interface between Tc<sub>3</sub>Ti and a-ZrO<sub>2</sub> / r²SCAN (remark: a learned potential made the glass; this method failed a lab check: effective work function on HfO₂) / effective work function: 4.08 eV